Computed values

r2SCAN+rVV10 run on GeOs2V (Fm-3m) finished: magnetization M = 0.3 μB/atom
hybrid DFT (HSE06) run on AlBiO3 (Pnma) finished: magnetization M = 0.0 μB/atom
r2SCAN+rVV10 run on Hg2I63K47Mg8 (C2) finished: magnetization M = 0.0 μB/atom
DFT (r2SCAN) run on Cd5In2O18Sn5 (P21/m) finished: magnetization M = 0.0 μB/atom
DFT (r2SCAN) run on Hf2MgS6Sr (C2/m) finished: magnetization M = 0.0 μB/atom
r2SCAN+rVV10 run on Na3Zn4InF12 (Im-3) finished: magnetization M = 0.0 μB/atom
DFT (r2SCAN) run on GaHf3N (Cmcm) finished: magnetization M = 0.0 μB/atom
DFT (r2SCAN) run on Al2P4SnZn (I-4) finished: magnetization M = 0.0 μB/atom
r2SCAN+rVV10 run on AlAs2GaO8 (P-31m) finished: magnetization M = 0.0 μB/atom
DFT (r2SCAN) run on Ga2Ir3Se4 (P21/c) finished: magnetization M = 0.0 μB/atom
r2SCAN+rVV10 run on NaC7Bi3 (P6/m) finished: magnetization M = 0.0 μB/atom
DFT (r2SCAN) run on CuK5Na24 (I-42m) finished: magnetization M = 0.0 μB/atom
DFT (r2SCAN) run on Fe3Al2B2 (Cmmm) (remark: the magnetic order is undecided) finished: magnetization M = 0.0 μB/atom
hybrid DFT (HSE06) run on Cl2MoN4Si2Zn (Pc) finished: magnetization M = 0.0 μB/atom
DFT (r2SCAN) run on PdAl3 (Cmcm) finished: magnetization M = 0.0 μB/atom
DFT (r2SCAN) run on Ag2Pt (P63/mmc) finished: magnetization M = 0.0 μB/atom
DFT (r2SCAN) run on InNi2Th2 (Cmmm) finished: magnetization M = 0.0 μB/atom
DFT (r2SCAN) run on Ba12O20Sr (I4/mmm) finished: magnetization M = 0.0 μB/atom
DFT (r2SCAN) run on BaO3Te (P21/m) finished: magnetization M = 0.0 μB/atom
DFT (r2SCAN) run on Fe3Pd8 (C2/m) finished: magnetization M = 1.1 μB/atom
r2SCAN+rVV10 run on Cd4Cl4S4Si (F-43m) finished: magnetization M = 0.0 μB/atom
DFT (r2SCAN) run on In2VO4(AsO4) (Pmc21) finished: magnetization M = 0.0 μB/atom
DFT (r2SCAN) run on MgTi4C2N3 (R-3m) finished: magnetization M = 0.0 μB/atom
r2SCAN+U+rVV10 run on Na2Co5O10 (P1) finished: magnetization M = 0.0 μB/atom